* Hf5SnGe2 in I4/mcm: DFT (r2SCAN) electronic density of states at the Fermi level N(E_F) 0.82 per eV per atom
* YRuAl in Pbcm: DFT (r2SCAN) unscreened free-electron (Drude) plasma energy 2.75 eV, minimum Drude plasma frequency over polarization directions 2.23 eV, energy of the lowest plasmon mode 15.93 eV, Q_LSP (−ε′/ε″) at 633 nm 0.05, solar absorptance at zero transmittance 43 %, T_vis of a 10 nm film 23 %
* Li2MnGeO4 in Pmn21, orthorhombic: hybrid DFT (HSE06) calculated minimum vertical gap between the valence and conduction bands 4.00 eV
* LaPuNI2Br in C2/m: r2SCAN+rVV10 effective electron mass in the b direction 17 m₀